Calculated properties

compound & system & functional & energy of the S = 1 state relative to the S = 2 state [kJ/mol] & energy of the S = 0 state relative to the S = 2 state [kJ/mol] \\
\hline
gaseous Fe(phen)2(CNS)2 & from the crystal with space group Pbcn, 4 formula units per primitive cell & r2SCAN on an unrelaxed geometry taken from a crystal & 102 & 114 \\